Relaxed structures from a DFT study of the reaction O-P(NMe2)2* + H2O → O-P(NMe2)(OH)* + HNMe2 (co-reactant's ligand exchange; following O-H* + P(NMe2)3 → O-P(NMe2)2* + HNMe2; the grafted P is bonded to one O of the surface) on α-cristobalite SiO2(101) with 4.9 single silanols per nm²

They can include metastable forms, forms that only their symmetry keeps from distorting, and reference structures, such as a clean host or a free molecule. Many lattices were held, and may come from another functional. Learned potentials proposed many of the starting structures, and made any amorphous part.

A slab (2 C, 22 H, 1 N, 65 O, 1 P and 32 Si atoms), relaxed in r2SCAN+rVV10 with the first 40 atoms held:
123
Lattice="12.8567 0 0 -2.0524 12.6918 0 0 0 25" pbc="T T F"
H 7.08 2.814 6
H 3.353 5.987 6
H -0.375 9.16 6
H 8.755 12.333 6
H 1.73 0.184 6.474
H 10.859 3.357 6.474
H 7.132 6.53 6.474
H 3.405 9.703 6.474
O 5.86 1.102 7.332
O 2.133 4.275 7.332
O 11.262 7.448 7.332
O 7.535 10.621 7.332
Si 6.589 2.542 7.355
Si 2.862 5.715 7.355
Si -0.866 8.888 7.355
Si 8.264 12.061 7.355
Si 2.254 0.295 7.843
O 9.267 0.518 7.774
Si 11.383 3.467 7.843
O 5.539 3.691 7.774
Si 7.656 6.64 7.843
O 1.812 6.864 7.774
Si 3.929 9.813 7.843
O 10.941 10.037 7.774
O 0 2.816 7.898
O 9.129 5.989 7.898
O 5.402 9.162 7.898
O 1.675 12.335 7.898
Si 5.232 0.017 8.345
O 2.383 1.84 8.29
Si 1.505 3.19 8.345
O 11.512 5.013 8.29
Si 10.634 6.363 8.345
O 7.785 8.186 8.29
Si 6.907 9.536 8.345
O 4.058 11.358 8.29
O 7.806 2.577 8.414
O 4.078 5.75 8.414
O 0.351 8.923 8.414
O 9.481 12.096 8.414
Si 1.645 8.06 8.845
Si 10.779 11.239 8.85
Si 9.11 1.721 8.854
O 10.409 2.678 8.864
Si 5.377 4.894 8.858
O 6.681 5.848 8.865
O 2.951 9.016 8.869
O -0.77 12.19 8.866
O 1.534 3.874 9.796
O 10.666 7.019 9.816
O 6.955 10.151 9.836
O 5.225 0.611 9.857
O 1.401 7.425 10.308
O 10.562 10.68 10.347
O 8.952 1.158 10.362
O 5.189 4.349 10.371
O 0.187 2.135 11.203
Si 0.89 3.596 11.238
O 9.214 5.351 11.217
Si 4.626 0.407 11.346
Si 10.004 6.766 11.26
O 5.464 8.529 11.268
Si 6.307 9.914 11.29
O 1.769 11.696 11.412
O -0.19 4.744 11.588
O 8.99 7.971 11.608
O 5.316 11.149 11.609
O 3.631 1.626 11.712
Si 1.921 7.615 11.825
Si 9.458 1.388 11.888
Si 5.676 4.553 11.906
Si 11.082 10.864 11.868
O 3.397 6.98 11.985
O -0.319 10.189 12.032
O 10.94 0.798 12.132
O 7.152 3.94 12.121
O 2.066 9.182 12.165
O 9.542 2.955 12.269
O 2.077 3.692 12.324
O 5.788 6.116 12.323
Si 4.896 7.463 12.34
O -1.61 12.422 12.276
O 5.827 0.416 12.438
Si 12.499 1.134 12.365
Si 8.696 4.325 12.366
O 11.17 6.767 12.38
O 7.447 9.899 12.433
Si 1.217 10.533 12.392
Si -0.392 5.87 12.738
O 8.422 0.594 12.842
Si 3.348 2.806 12.795
O 0.903 6.842 12.82
Si 8.8 9.071 12.79
O 10.03 10.121 12.84
Si 5.119 12.268 12.76
O 4.643 3.775 12.877
O -0.105 1.859 13.805
O 8.89 5.037 13.821
O 4.994 8.242 13.774
O 1.402 10.916 13.942
H 0.831 1.946 14.066
O 2.869 2.222 14.224
H 9.794 5.042 14.169
O -0.745 5.149 14.154
H 8.539 7.403 14.246
O 8.679 8.358 14.234
H 5.16 10.577 14.212
O 4.921 11.515 14.2
H -0.428 4.246 14.28
H 3.202 1.344 14.558
H 4.793 7.751 14.575
P 1.437 11.982 15.19
H -1.617 11.25 15.356
H 3.564 11.598 15.352
H 1.002 0.206 15.706
O 2.774 11.487 15.925
H -0.085 9.32 16.021
C -1.056 11.869 16.071
N 0.31 11.395 16.256
C 0.385 10.017 16.73
H 1.426 9.732 16.877
H -1.583 11.849 17.029
H -0.138 9.939 17.687

A slab (2 C, 22 H, 1 N, 65 O, 1 P and 32 Si atoms), relaxed in r2SCAN+rVV10 with the first 40 atoms held:
123
Lattice="12.8567 0 0 -2.0524 12.6918 0 0 0 25" pbc="T T F"
H 7.08 2.814 6
H 3.353 5.987 6
H -0.375 9.16 6
H 8.755 12.333 6
H 1.73 0.184 6.474
H 10.859 3.357 6.474
H 7.132 6.53 6.474
H 3.405 9.703 6.474
O 5.86 1.102 7.332
O 2.133 4.275 7.332
O 11.262 7.448 7.332
O 7.535 10.621 7.332
Si 6.589 2.542 7.355
Si 2.862 5.715 7.355
Si -0.866 8.888 7.355
Si 8.264 12.061 7.355
Si 2.254 0.295 7.843
O 9.267 0.518 7.774
Si 11.383 3.467 7.843
O 5.539 3.691 7.774
Si 7.656 6.64 7.843
O 1.812 6.864 7.774
Si 3.929 9.813 7.843
O 10.941 10.037 7.774
O 0 2.816 7.898
O 9.129 5.989 7.898
O 5.402 9.162 7.898
O 1.675 12.335 7.898
Si 5.232 0.017 8.345
O 2.383 1.84 8.29
Si 1.505 3.19 8.345
O 11.512 5.013 8.29
Si 10.634 6.363 8.345
O 7.785 8.186 8.29
Si 6.907 9.536 8.345
O 4.058 11.358 8.29
O 7.806 2.577 8.414
O 4.078 5.75 8.414
O 0.351 8.923 8.414
O 9.481 12.096 8.414
Si 1.65 8.061 8.848
Si 9.11 1.721 8.854
O 10.409 2.679 8.866
Si 5.379 4.894 8.856
O 6.682 5.848 8.864
O 2.949 9.023 8.866
Si 10.777 11.238 8.852
O -0.772 12.189 8.867
O 1.515 3.865 9.802
O 10.668 7.018 9.816
O 6.946 10.187 9.818
O 5.211 0.614 9.856
O 1.459 7.429 10.323
O 10.55 10.67 10.347
O 8.946 1.157 10.361
O 5.197 4.342 10.366
O 0.155 2.161 11.249
Si 0.867 3.618 11.25
O 9.207 5.353 11.215
O 5.438 8.546 11.198
Si 6.256 9.944 11.248
Si 4.592 0.447 11.341
Si 9.987 6.773 11.251
O 1.689 11.762 11.421
O -0.201 4.785 11.587
O 8.962 7.976 11.576
O 5.257 11.169 11.575
O 3.629 1.696 11.692
Si 9.431 1.384 11.894
Si 5.68 4.582 11.898
Si 1.933 7.667 11.851
Si 11.044 10.855 11.878
O 7.146 3.957 12.146
O 3.41 7.077 12.12
O 2.047 9.246 12.145
O -0.355 10.192 12.065
O 10.911 0.797 12.155
O 9.522 2.951 12.271
O 2.054 3.735 12.333
O 5.819 6.155 12.253
Si 4.944 7.508 12.35
O -1.655 12.415 12.273
O 5.789 0.432 12.437
Si 12.47 1.133 12.39
Si 8.694 4.331 12.372
O 11.14 6.796 12.387
O 7.4 9.938 12.392
Si 1.176 10.577 12.396
Si -0.402 5.916 12.733
Si 8.726 9.078 12.742
Si 5.074 12.27 12.749
O 8.383 0.59 12.837
Si 3.341 2.863 12.79
O 0.881 6.9 12.815
O 9.988 10.088 12.839
O 4.628 3.842 12.874
O -0.125 1.818 13.847
O 8.933 5.046 13.821
O 5.153 8.241 13.797
O 1.389 10.948 13.946
H 0.811 1.897 14.104
O 8.395 8.329 14.149
H 4.995 10.529 14.142
O 2.882 2.263 14.218
H 9.84 4.998 14.159
O -0.758 5.206 14.156
H 8.7 7.417 14.245
H 6.043 8.168 14.172
O 4.881 11.491 14.175
H -0.359 4.347 14.338
H 3.246 1.39 14.538
P 1.423 12.045 15.151
H 3.521 11.565 15.432
H 0.629 9.525 15.943
O 2.698 11.466 15.954
N 0.15 11.559 16.078
H -1.074 9.87 16.305
H 1.593 0.849 16.366
C -0.041 10.181 16.499
H -1.76 12.339 16.486
C -0.708 12.538 16.72
H 0.166 10.062 17.57
H -0.584 12.52 17.81

A slab (2 C, 22 H, 1 N, 65 O, 1 P and 32 Si atoms), relaxed in r2SCAN+rVV10 with the first 40 atoms held:
123
Lattice="12.8567 0 0 -2.0524 12.6918 0 0 0 25" pbc="T T F"
H 7.08 2.814 6
H 3.353 5.987 6
H -0.375 9.16 6
H 8.755 12.333 6
H 1.73 0.184 6.474
H 10.859 3.357 6.474
H 7.132 6.53 6.474
H 3.405 9.703 6.474
O 5.86 1.102 7.332
O 2.133 4.275 7.332
O 11.262 7.448 7.332
O 7.535 10.621 7.332
Si 6.589 2.542 7.355
Si 2.862 5.715 7.355
Si -0.866 8.888 7.355
Si 8.264 12.061 7.355
Si 2.254 0.294 7.843
O 9.266 0.518 7.774
Si 11.383 3.467 7.843
O 5.539 3.691 7.774
Si 7.656 6.64 7.843
O 1.812 6.864 7.774
Si 3.929 9.813 7.843
O 10.942 10.037 7.774
O 0 2.816 7.898
O 9.129 5.989 7.898
O 5.402 9.162 7.898
O 1.675 12.335 7.898
Si 5.232 0.017 8.345
O 2.383 1.84 8.29
Si 1.505 3.19 8.345
O 11.512 5.013 8.29
Si 10.634 6.363 8.345
O 7.785 8.186 8.29
Si 6.907 9.536 8.345
O 4.058 11.358 8.29
O 7.806 2.577 8.414
O 4.078 5.75 8.414
O 0.351 8.923 8.414
O 9.48 12.096 8.414
Si 10.774 11.239 8.847
Si 9.11 1.722 8.85
O 10.41 2.679 8.864
Si 5.377 4.891 8.857
O 6.68 5.847 8.866
Si 1.649 8.065 8.852
O 2.954 9.018 8.869
O -0.772 12.185 8.869
O 5.268 0.642 9.839
O 1.54 3.84 9.817
O 10.683 7.011 9.819
O 6.919 10.143 9.842
O 10.506 10.668 10.333
O 8.952 1.153 10.351
O 5.182 4.311 10.354
O 1.431 7.496 10.351
O 0.165 2.099 11.217
O 9.215 5.321 11.184
O 1.795 11.617 11.193
Si 4.632 0.348 11.294
Si 0.902 3.542 11.261
Si 10.006 6.733 11.25
O 5.5 8.493 11.326
Si 6.293 9.908 11.311
O -0.153 4.713 11.618
O 8.986 7.929 11.6
O 3.593 1.526 11.681
O 5.302 11.129 11.663
Si 11.052 10.825 11.844
Si 9.448 1.375 11.878
Si 5.673 4.495 11.89
Si 1.924 7.653 11.884
O -0.333 10.162 11.921
O 10.919 0.758 12.128
O 7.16 3.9 12.097
O 3.395 7.032 12.075
O 9.567 2.943 12.257
Si 8.699 4.299 12.339
O 5.769 6.055 12.296
O 2.028 9.211 12.325
Si 1.179 10.582 12.269
O -1.639 12.372 12.275
O 5.768 0.323 12.442
Si 12.476 1.087 12.37
O 2.078 3.584 12.366
O 11.16 6.72 12.386
Si 4.923 7.428 12.409
O 7.475 9.909 12.417
Si -0.384 5.848 12.749
O 8.387 0.621 12.82
Si 3.367 2.695 12.784
O 4.66 3.667 12.844
O 0.885 6.851 12.836
Si 8.786 9.033 12.77
O 10.062 10.031 12.844
Si 5.11 12.26 12.818
O 1.237 11.344 13.708
O -0.13 1.788 13.821
O 8.901 5.029 13.789
O 4.983 8.046 13.908
H 0.792 1.788 14.128
O 2.936 2.082 14.223
H 9.797 4.976 14.153
O -0.722 5.143 14.178
H 8.65 7.336 14.212
O 8.532 8.295 14.194
H 5.827 8.383 14.228
H -0.396 4.243 14.307
O 5.071 11.639 14.303
H 3.321 1.277 14.606
H 4.252 11.202 14.607
H -0.745 9.155 14.983
P 2.01 10.998 15.101
H 1.335 7.758 15.365
H -0.728 10.832 15.572
C -0.363 9.823 15.767
N 1.095 9.813 15.798
O 1.448 12.41 15.772
H 2.79 8.586 15.946
C 1.707 8.516 16.064
H 1.866 12.563 16.628
H -0.761 9.488 16.73
H 1.48 8.191 17.085

A slab (2 C, 22 H, 1 N, 65 O, 1 P and 32 Si atoms), relaxed in r2SCAN+rVV10 with the first 40 atoms held:
123
Lattice="12.8567 0 0 -2.0524 12.6918 0 0 0 25" pbc="T T F"
H 7.08 2.814 6
H 3.353 5.987 6
H -0.375 9.16 6
H 8.755 12.333 6
H 1.73 0.184 6.474
H 10.859 3.357 6.474
H 7.132 6.53 6.474
H 3.405 9.703 6.474
O 5.86 1.102 7.332
O 2.133 4.275 7.332
O 11.262 7.448 7.332
O 7.535 10.621 7.332
Si 6.589 2.542 7.355
Si 2.862 5.715 7.355
Si -0.866 8.888 7.355
Si 8.264 12.061 7.355
Si 2.254 0.295 7.843
O 9.267 0.518 7.774
Si 11.383 3.467 7.843
O 5.539 3.691 7.774
Si 7.656 6.64 7.843
O 1.812 6.864 7.774
Si 3.929 9.813 7.843
O 10.941 10.037 7.774
O 0 2.816 7.898
O 9.129 5.989 7.898
O 5.402 9.162 7.898
O 1.675 12.335 7.898
Si 5.232 0.017 8.345
O 2.383 1.84 8.29
Si 1.505 3.19 8.345
O 11.512 5.013 8.29
Si 10.634 6.363 8.345
O 7.785 8.186 8.29
Si 6.907 9.536 8.345
O 4.058 11.358 8.29
O 7.806 2.577 8.414
O 4.078 5.75 8.414
O 0.351 8.923 8.414
O 9.481 12.096 8.414
Si 10.775 11.24 8.843
Si 9.109 1.72 8.853
O 10.409 2.677 8.864
Si 5.377 4.892 8.858
O 6.681 5.846 8.867
Si 1.648 8.066 8.851
O 2.955 9.017 8.869
O -0.771 12.186 8.868
O 5.268 0.637 9.844
O 1.541 3.843 9.814
O 10.658 7.002 9.827
O 6.96 10.135 9.84
O 10.513 10.669 10.327
O 8.942 1.143 10.353
O 5.172 4.331 10.362
O 1.414 7.508 10.35
O 0.14 2.111 11.201
O 9.228 5.312 11.233
O 1.796 11.605 11.191
Si 4.631 0.336 11.296
Si 0.893 3.545 11.254
Si 10.005 6.732 11.275
O 5.496 8.485 11.292
Si 6.314 9.886 11.292
O -0.153 4.721 11.613
O 8.987 7.928 11.641
O 5.314 11.112 11.602
O 3.598 1.512 11.695
Si 11.059 10.845 11.835
Si 9.433 1.348 11.885
Si 5.659 4.501 11.901
Si 1.925 7.65 11.878
O -0.334 10.164 11.928
O 3.399 7.027 12.026
O 10.912 0.744 12.126
O 7.142 3.898 12.091
O 9.532 2.911 12.276
O 5.747 6.054 12.345
O 2.03 9.206 12.34
Si 1.179 10.576 12.271
O -1.621 12.395 12.251
O 5.77 0.288 12.448
Si 12.468 1.094 12.357
O 2.068 3.571 12.358
Si 8.681 4.281 12.367
O 11.179 6.731 12.389
Si 4.92 7.44 12.395
O 7.457 9.873 12.435
O 8.386 0.559 12.827
Si 3.356 2.69 12.787
O 4.647 3.663 12.848
Si -0.375 5.849 12.753
O 0.902 6.844 12.84
Si 8.807 9.051 12.802
O 10.053 10.083 12.836
Si 5.106 12.202 12.786
O 1.236 11.353 13.706
O -0.14 1.798 13.808
O 8.834 4.971 13.834
O 5.046 8.063 13.887
H 5.213 9.006 14.006
H 0.783 1.804 14.113
O 2.915 2.087 14.226
O -0.699 5.139 14.181
H 9.734 5.052 14.178
O 5.033 11.442 14.215
H -0.422 4.219 14.282
O 8.73 8.388 14.273
H 8.275 7.544 14.36
H 3.293 1.282 14.618
H 4.156 11.238 14.602
H -0.874 9.314 14.984
P 1.95 11.017 15.128
H 1.145 7.823 15.333
H -0.787 10.977 15.607
C -0.47 9.948 15.783
N 0.988 9.874 15.83
O 1.405 12.448 15.764
H 2.618 8.56 15.992
C 1.529 8.54 16.068
H 1.79 12.598 16.636
H -0.888 9.611 16.736
H 1.251 8.196 17.07
